{"compound": "(101) face of α-cristobalite (SiO₂) bearing 4.9 single silanols (≡Si–OH) per square nanometre", "system": "reaction O-Si(NCO)3* + H2O → O-Si(NCO)2(OH)* + HNCO (co-reactant's ligand exchange; following O-H* + Si(NCO)4 → O-Si(NCO)3* + HNCO; the grafted Si is bonded to one O of the surface), slab area 1.63 nm² per cell", "method": "r2SCAN+rVV10", "remark": "this method missed its lab check on barriers", "activation barrier (from the adsorbed state) [eV]": 0.97, "transition-state energy (relative to the separated reactants) [eV]": 0.21, "reverse barrier (from the adsorbed products) [eV]": 1.01}